Simulation summary

[DFT (r2SCAN)] ε-bismuth(III) oxide, +2% [100] uniaxial strain, lateral dimensions fixed: average nearest-neighbour interatomic distance = 2.118 angstrom, minimum distance from Bi to its nearest neighbors = 2.100 angstrom, longest Bi bond length in the first coordination shell = 2.562 angstrom
[PET-OMat-S (machine-learned potential)] ordered InP0.5As0.25Sb0.25 [No. 156]: lowest optical phonon frequency at Γ (imaginary shown as negative) = 25.93 cm^-1
[GFN1-xTB (tight binding)] Ge6Si3C [No. 160], biaxially strained by +2.4% in the (0001) plane, cell otherwise fixed: mean density of states in a window of roughly ±0.2 eV centred on EF = 0.095 states/eV per atom
[rev-vdW-DF2] Sn2PtS6 [C2/m], -0.5% biaxial strain in the (001) plane: calculated band gap = 1.0 eV